formula & symmetry & system & method & electron affinity [eV] \\
\hline
(001) ruthenium diselenide surface & Pa-3 & 6.0 Å film & HSE06@PBE & 4.1 \\
(100) ordered Mg₀.₄Cd₀.₆S surface & I-4m2 & 4.1 Å film & HSE & 3.3 \\